First-principles data

Li2MnSn3O8 (R-3m) by r2SCAN+U -> magnetic moment 0.00 μB per atom
Cu5AlO4 (P4/mmm) by r²SCAN -> magnetic moment 0.00 μB per atom
SrV2O5 (Cccm) by r2SCAN+U -> magnetic moment 0.25 μB per atom
MnScInAlO6 (P3m1) by r²SCAN (remark: the magnetic order is undecided) -> magnetic moment 0.00 μB per atom